DFT results

Formula  Space group  Case  Functional  Result
Y$_2$Au$_3$Si  Pmm2  -  vdW-DF-C09  DOS within ~0.2 eV of E$_F$ 0.458 states/eV per atom
CuNb$_2$Sb$_3$  P$\bar{4}$m2  -  MACE-MPA-0 (machine-learned potential)  lowest optical phonon frequency at Γ (imaginary shown as negative) 18.16 1/cm
Hf$_2$ZrVN$_4$  Pmmm  on the lattice of Hf2ZrTiN4  PET-OMat-S (machine-learned potential)  Hill-averaged shear modulus G$_H$ 121.3 GPa; Young's modulus (Voigt–Reuss–Hill average) 310.1 GPa; Hill-averaged Poisson ratio 0.279; speed of sound (longitudinal, polycrystalline) 6.229 km/s; v$_t$ (polycrystal) 3.451 km/s; Debye characteristic temperature from elastic data 509.8 K
Sb4GaAs5  I-4  on the lattice of In4GaAs5  r2SCAN  computed band gap 0.00 eV